Calculated properties

According to hybrid DFT (HSE06), a substitutional La impurity at the Hf site in HfZrO<sub>4</sub> (Pc, no. 7) (polar orthorhombic phase, Hf and Zr in alternate (001) planes, charge +1, spin 1, about C1 symmetry, nucleus: Zr with 7 O at 2.03 to 2.28 Å, 7.62 Å from the atom with the most spin) (remark: a lower, rearranged state exists; the defect's images may have set the spin's place) has a f component of the site's PAW-sphere spin magnetisation of 0.001 electrons.